Calculated properties

crystal, space group, system, theory, remark, result
interstitial B at the Σ7 (321)[-111] symmetric tilt grain boundary in CsCl-type NiAl, -, 3.26 solute atoms per nm², r2SCAN, -, closest B-Ni approach 1.99 angstrom; closest B-Al approach 2.22 angstrom; Bader charge of the B solute -1.58 e; dilation normal to the GB plane relative to the clean GB 0.17 angstrom
gas-phase silylation Cu(acac)2 + SiH4 → Cu(SiH3)(acac) + Hacac, -, "Hacac: acetylacetone (enol), acac: acetylacetonate", transition-state theory with Eckart tunneling on r2SCAN-D4//ωB97X-D3(BJ), not checked against measurements, "log10 rate constant (cm3 molecule-1 s-1, 100 °C, high-P limit) -29.7; log10 rate constant (cm3 molecule-1 s-1, 200 °C, high-P limit) -26.0; log10 rate constant (cm3 molecule-1 s-1, 300 °C, high-P limit) -23.6; log10 rate constant (cm3 molecule-1 s-1, 400 °C, high-P limit) -21.8"
amorphous indium gallium oxide with an atomic In:Ga ratio of 1:5, -, "O atom (bonded to 3 Ga; 3.45 Å from the defect) at interstitial H (charge -1; as H on metal; nearest metals Ga at 1.6 Å, Ga at 2.6 Å, Ga at 3.1 Å, Ga at 3.2 Å and Ga at 3.3 Å)", r2SCAN, "not checked against measurements; a learned potential made the glass; usually not the lowest form at this charge; without the cell's charged background, about 0.2 eV higher per unit of positive charge; with the core hole its sign may differ", O 1s BE shift (initial state only) vs. mean O BE of the defect-free film 0.32 eV; initial-state oxygen 1s core-electron binding energy minus that of the same atom without the defect 0.42 eV
"Ni(CH₂CHCH₂)/NiSi(111) adsorption system (Ni/Si-terminated, precovered with 13.0 Si atoms nm⁻²)", -, supercell area of 1.16 nm², rev-vdW-DF2, this method missed its lab check on clean surfaces, "formation energy relative to Ni(s), CH₄(g) and H₂(g) 1.81 eV; weakening of adsorption relative to the clean surface (positive if weaker) 0.54 eV"
reaction IrF* → Ir* + F* on Ir(211) precovered with 7.3 CO per nm², -, supercell area of 1.09 nm², rev-vdW-DF2, the layer has a lower arrangement that the search missed, "breaking Ir-F bond distance at the TS 2.68 angstrom; imaginary frequency of the transition state (magnitude, rigid slab) 93 cm-1; q_Bader(ads) at the TS -0.50 e; ZPE correction to the forward barrier -0.01 eV"
O vacancy near the interface of amorphous SiO₂ on single-layer MoS₂, -, "z = 1.8 Å into a-SiO₂ (z = 0 at interface 1), bonding neighbors: 2 Si", TASK, one site in one model; includes a wider rearrangement of the stack; not converged with the cell's size; the same calculation in HSE06 missed its lab check, U_eff (q = +1) -1.20 eV
HfZrO₄, "Pc, monoclinic", "lanthanum incorporated on the hafnium sublattice (La_Hf), ordered alloy, ground-state structure in each charge state", HSE06, not checked against measurements, "charge-state -1 relaxation volume, Fermi level pinned to the valence band edge 14.5 Å^3; relaxation volume of the defect with charge -1, electron chemical potential at the CBM 12.7 Å^3; change in formation energy per unit tensile biaxial strain in the (001) plane for charge state -1 with the Fermi level at the valence band maximum -261 meV/%; slope of defect formation energy vs. tensile strain, uniaxial stress along [100], charge -1, Fermi level at the valence band edge -55 meV/%"
"fluorinated α-Al2O3(0001), with 15.3 F per nm²", -, "reaction Al(Me2amd)3* → Al vacancy + Al(Me2amd)3(g) (Me2amd = N,N'-dimethylacetamidinate) at a top Al atom (originally bonded to 3 O and 3 F), 1.37 nm² cell", r2SCAN+rVV10, not checked against measurements; a state may be metastable, energy required for desorption of the etch product 0.94 eV
bimolecular gas-phase exchange ZrF₄ + AlH₃ → ZrHF₃ + AlH₂F, -, -, collision-limit rate theory on CCSD(T)//ωB97X-D3(BJ), "not checked against measurements; no saddle was found, and the real rate may be far lower; the pair may be trapped as a complex", decadic logarithm of an upper limit on the reaction rate constant in cm³ per molecule per second at 100 °C in the high-pressure limit -12.4; decadic logarithm of an upper limit on the reaction rate constant in cm³ per molecule per second at 200 °C in the high-pressure limit -11.5; decadic logarithm of an upper limit on the reaction rate constant in cm³ per molecule per second at 300 °C in the high-pressure limit -10.9; decadic logarithm of an upper limit on the reaction rate constant in cm³ per molecule per second at 400 °C in the high-pressure limit -10.4
polar orthorhombic (Pca21) HfO₂ with B on 6.25% of the cation sites and compensating vacancies on 1.56% of the O sites, -, "zero external stress, random alloy modelled by one Hf₃₀B₂O₆₃ SQS", r2SCAN+rVV10, -, cell volume normalised by the number of cation sites 33.09 Å^3; avg. polar displacement of anions vs. ideal fluorite lattice sites 0.246 angstrom
a single Al adatom on bare GaN(10-10), -, -, transition-state theory on PBEsol with r2SCAN+rVV10's prefactor, "the same calculation in r2SCAN+rVV10 missed its lab check on barriers; the prefactor is assumed, and may be tenfold off", single-path hopping rate in the second most favourable direction at 25 °C 4e-12 s⁻¹; single-path hopping rate in the second most favourable direction at 100 °C 2.6e-07 s⁻¹; single-path hopping rate in the second most favourable direction at 250 °C 0.081 s⁻¹; single-path hopping rate in the second most favourable direction at 400 °C 90 s⁻¹
amorphous InGaZnO4, -, "Zn atom (bonded to 4 O at 1.88 to 2.01 Å), defect-free, quenched sample 2", LAK on r2SCAN geometries, such values missed their lab check; a learned potential made the glass, nuclear quadrupole coupling constant C_Q of ⁶⁷Zn 20.0 MHz
an extra Co atom in amorphous Si3N4, -, "charge +1, mean over cells' lowest sites", r2SCAN, this method missed its lab check; a learned potential made the glass; the guest binds to a flaw of the glass in some cells, minimum interatomic distance to Co 1.96 angstrom
"rearranged fluorinated (1̄11)-oriented monoclinic ZrO₂ surface with F, after adsorption of 6.0 × 10¹⁴ HF molecules/cm²", -, "removal of one surface atom as ZrF4(g), 1.33 nm² supercell", HSE06//r2SCAN+rVV10, "not checked against measurements; a rebuilt layer, which a real surface needn't reach; an upper bound", "E_removal (easiest site found, any ligands from the surface) 1.82 eV"
amorphous gallium zinc oxide with an atomic Ga:Zn ratio of 1:1, -, "Zn atom (neighbours O at 1.94, 2.02, 2.03 and 2.11 Å; H at 1.89 Å; nearest metal Zn at 2.80 Å; 1.89 Å from the defect) at interstitial H (charge 0; as H on metal; nearest metals Zn at 1.8 Å, Zn at 1.9 Å, Ga at 2.5 Å, Ga at 3.2 Å and Zn at 3.5 Å)", r2SCAN, a learned potential made the glass; the structure isn't a minimum in HSE06; the isotropic part lacks core polarization; this form is never the stable one in HSE06, ⁶⁷Zn isotropic hyperfine parameter A_iso -28.4 MHz; ⁶⁷Zn hyperfine principal value (smallest in magnitude) -19.2 MHz; principal ⁶⁷Zn hyperfine coupling constant of intermediate magnitude -28.5 MHz; principal value of A(⁶⁷Zn) with the largest magnitude -37.5 MHz
CH₃ adlayer on Si-terminated CoSi₂(111), -, supercell area of 1.12 nm², optB88-vdW//rev-vdW-DF2, not checked against measurements; lies above a mixture of thinner and denser layers in rev-vdW-DF2, "E_ads per adsorbate at 3.6 nm⁻² (average, negative = bound) -2.34 eV"
"methylated amorphous SiO2 (a model of SiOCH), with 2.8 Si-CH3 and 1.4 OH per nm², carrying the product of O-H* + RuCp2 → O-Ru(C5H5)* + CpH", -, "reaction Ru(C5H5)* + H2 → RuH(C5H5)* + H* (with that H on an atom that held the fragment), 1.45 nm² cell", r2SCAN+rVV10, one patch of a glass that a learned potential made; the slab may have a lower form, "H–O separation at the saddle point for the bond that forms 1.18 angstrom; Ru–H separation at the saddle point for the bond that forms 1.76 angstrom; H-H distance at the transition state, for a bond that the reaction breaks 1.12 angstrom; lower bound on the imaginary frequency along the reaction coordinate at the transition state 970 cm-1"
decomposition of chemisorbed or physisorbed CH₂CCH to surface-bound CH₂CC and H on Al/Ir-terminated IrAl(110), -, -, rev-vdW-DF2, not checked against measurements, "surface reaction energy ΔE, each adsorbate in its own cell 0.57 eV"
decomposition of chemisorbed or physisorbed TiI₄ to surface-bound TiI₃ and I on N/Ti-terminated TiN(100), -, -, r2SCAN+rVV10//rev-vdW-DF2, the same calculation in rev-vdW-DF2 missed its lab check; DFT didn't follow the whole path, transition-state energy relative to the gas-phase reactant -2.60 eV
gaseous CuCl(PF3), -, name: chloro(trifluorophosphine)copper, PBE0-D3(BJ)//ωB97X-D3(BJ), not checked against measurements, vertical ionisation energy (VIE) 9.98 eV; vertical electron affinity 0.30 eV; adiabatic electron affinity 1.09 eV; vertical detachment energy (VDE) of the anion 3.77 eV
atomic Ti adlayer on Si-terminated C54-TiSi₂(111), -, supercell area of 1.36 nm², r2SCAN+rVV10//rev-vdW-DF2, not checked against measurements; lies above a mixture of thinner and denser layers in rev-vdW-DF2; the program warned about an electronic state, "average formation energy per adsorbate with respect to solid Ti, 4.4 adsorbates/nm² -0.28 eV"
decomposition of chemisorbed or physisorbed Al(C₂H₅)Br to surface-bound Al(C₂H₅) and Br on Al/Sc-terminated Al₃Sc(111), -, -, harmonic transition-state theory on rev-vdW-DF2, this method missed its lab check on barriers, "log10 of the forward rate constant in s⁻¹ at 200 °C 11.4; log10 of the forward rate constant in s⁻¹ at 300 °C 11.6; log10 of the forward rate constant in s⁻¹ at 400 °C 11.7; log10 of the reverse rate constant in s⁻¹ at 300 °C, per site at unit coverages 11.1"
diffusion of the Al vacancy along the Σ9 (221)[1-10] symmetric tilt grain boundary in CsCl-type RuAl, -, -, PBEsol, not checked against measurements; not relaxed in its magnetic state, "lowest activation energy for migration along the boundary minus that in the bulk -1.03 eV; migration barrier in the easiest direction minus the bulk's, plus the segregation energy -2.24 eV"
"HCOOH adsorbed on Mo(110), with half a layer of O in threefold hollows (2×1)", -, "coverage 0.89 per nm², reacted: split into CHO2 (on Mo) and H (on O), 1 O-H bond opened", r2SCAN+rVV10, not checked against measurements; other products may be lower, "energy of reactive adsorption from the gas phase, negative for exothermic adsorption -1.60 eV"
zinc-blende BP, F-43m, interstitial Mo, r2SCAN with HSE06 band edges, a lower state may be missing; such peaks were too low in GaN, peak emission energy E_em for electron capture at charge +1 (if radiative) 1.01 eV
amorphous In-Ga-Zn oxide (In:Ga:Zn = 2:1:3), -, metal with a share of the trapped electrons at an O vacancy (charge 0), r2SCAN, "such values missed their lab check, which had only other elements; a learned potential made the glass; some sites may ionize in a larger cell; some sites include a lasting rearrangement of the glass", "8-site mean of the magnitude of C_Q = eQV_zz/h for In-115 where the atom in question is In 266 MHz; unsigned quadrupolar coupling C_Q of the ¹¹⁵In nucleus, lowest value among 8 sites where the species is In 173 MHz; ¹¹⁵In nuclear quadrupole coupling constant C_Q (absolute value, maximum over 8 indium sites) 446 MHz; standard deviation (1σ) of the magnitude of the ¹¹⁵In quadrupolar coupling constant C_Q over 8 In sites 91 MHz; 3-site mean of the magnitude of C_Q = eQV_zz/h for In-115 bound to 3 O 299 MHz; 3-site mean of the magnitude of C_Q = eQV_zz/h for In-115 bound to 5 O 227 MHz"
baddeleyite-type HfO₂, -, "indium–fluorine complex (In_Hf–F_O), net charge 0, at the O lattice position having 3 Hf atoms 2.04 to 2.14 Å away", r2SCAN, "such values missed their lab check, which had only other elements; the frozen core may make Hf's shifts 10 to 20% too large", initial-state Hf 4f core-level binding energy shift relative to the pristine crystal for an atom 2.6 Å from the defect center 0.15 eV; initial-state Hf 4f core-level binding energy shift relative to the pristine crystal for an atom 2.7 Å from the defect center 0.29 eV; initial-state Hf 4f core-level binding energy shift relative to the pristine crystal for an atom 4.0 Å from the defect center -0.10 eV
otherwise clean AlN(101̄0) surface, -, "reaction H* + H* → H2(g) (recombinative desorption) at two bonded surface atoms (Al-H and N-H), 1.23 nm² supercell", RPBE//r2SCAN+rVV10, not checked against measurements, "energy of reaction to the separated products 1.41 eV; E_rxn, adsorbed final state, no desorption 1.36 eV; desorption energy of the volatile product 0.05 eV"
gas-phase reaction Cr(CO)4 → Cr(CO)3 + CO, -, -, PBE0-D3(BJ), -, Cr-C bond length to the leaving ligand in the reactant 1.890 angstrom; total Wiberg-Mayer bond index to the leaving ligand 0.84; reciprocal of the compliance constant of the bond that breaks 221 N/m; total Bader charge of the departing ligand in the reactant complex -0.26 e; D_e (frozen fragment geometries) 287 kJ/mol
reaction Si2* → 2 Si* on Si-terminated NbSi2(10-12), -, -, rev-vdW-DF2, the saddle has no imaginary mode on a rigid slab, Si–Si distance at the transition state (breaking bond) 3.53 angstrom; q_Bader(ads) at the TS -0.33 e; ZPE correction to the forward barrier -0.02 eV
Si2N2O, Cmc21, "B migration by the interstitial mechanism, path: the lowest for long-range travel within one plane, charge -1", HSE06, not checked against measurements, "ΔP_min, lowest principal value of the transition-state elastic dipole tensor less the orientational average of the ground-state one (P > 0 for expansion) -8.4 eV; ΔP_2 (ΔP_1 ≤ ΔP_2 ≤ ΔP_3), principal values of the saddle-point elastic dipole minus the orientation-averaged ground-state dipole, positive = expansive -5.6 eV; highest principal value of the activation elastic dipole tensor (saddle point minus orientation-averaged ground state, positive for expansion) 7.2 eV"
orthorhombic WP, -, "crystal structure from r2SCAN, cell edges b, a, c in order of increasing length", HSE06 + Boltzmann transport with a constant mean free path, the same calculation in r2SCAN missed its lab check; so anisotropic that a polycrystal's value can lie far from the mean, "ordinary low-field Hall coefficient R_H for B ∥ a at 295 K (negative for electrons) -3.05 ×10⁻¹⁰ m³/C; ordinary R_H (B ∥ b, B → 0, 295 K) -6.58 ×10⁻¹⁰ m³/C; R_H (ordinary, B → 0, B ∥ c, T = 295 K, negative if electron-like) 3.17 ×10⁻¹⁰ m³/C; direction-averaged ordinary low-field Hall coefficient R_H at 295 K (negative for electrons) -2.15 ×10⁻¹⁰ m³/C"